Calculated properties

Within r2SCAN+rVV10, Fe4CoPd3Al8 (I4/mmm, #139) is found to have a net magnetic moment of 0.2 μB/atom. Hf3Ti2N6 (C2/m, #12) was studied in DFT (r2SCAN), where its net magnetic moment equals 0.0 μB/atom. Li3Mg(CO3)(PO4) (P-1) was studied in hybrid DFT (HSE06), where its net magnetic moment equals 0.0 μB/atom. Tm3B49C7 (P1, #1) was studied in DFT (r2SCAN) (remark: 4f moments left out), where its net magnetic moment equals 0.0 μB/atom. Within r2SCAN+rVV10, SrSn2 (P-3m1, #164) is found to have a net magnetic moment of 0.0 μB/atom. Cu2CoSe3 (P-3m1, #164) was studied in r2SCAN+rVV10, where its net magnetic moment equals 0.0 μB/atom. KSrSb (P4/nmm, #129) was studied in r2SCAN+rVV10, where its net magnetic moment equals 0.0 μB/atom. CdAlGeAs3 (I-42d) was studied in r2SCAN+rVV10, where its net magnetic moment equals 0.0 μB/atom. Cu3GaO6 (C2/m) was studied in DFT (r2SCAN), where its net magnetic moment equals 0.0 μB/atom. Within DFT (r2SCAN), InTaO (P4mm) is found to have a net magnetic moment of 0.0 μB/atom. K2Ba2SCl4 (Pm) was studied in DFT (r2SCAN), where its net magnetic moment equals 0.0 μB/atom. Within DFT (r2SCAN), molybdenum trisulfide (P-1, #2) is found to have a net magnetic moment of 0.0 μB/atom. Zn2Ru2O5 (P1) was studied in DFT (r2SCAN) (remark: the magnetic order is undecided), where its net magnetic moment equals 0.0 μB/atom. Within hybrid DFT (HSE06), CdAs2 (I4122) is found to have a net magnetic moment of 0.0 μB/atom. Pr2Cd3Sb4 (I4/mmm) was studied in r2SCAN+rVV10 (remark: 4f moments left out), where its net magnetic moment equals 0.0 μB/atom. BiCu2InTe4 (Pnma, #62) was studied in r2SCAN+rVV10, where its net magnetic moment equals 0.0 μB/atom.